* Au solute at the Σ5(310)[001] STGB in bcc Mo, solute concentration at the boundary of 1 atom/0.78 nm²: PBEsol (remark: only its sign in r2SCAN was checked against measurements) free-surface minus interface segregation energy per solute atom (Rice-Wang, negative = embrittling), with the most stable site on either fracture surface -1.49 eV